| Crystal | Space group | System | Functional | Computed band gap [eV] |
|---|---|---|---|---|
| Sc2CrFeSi2 | #11 | spin-unpolarized | r2SCAN | 0.00 |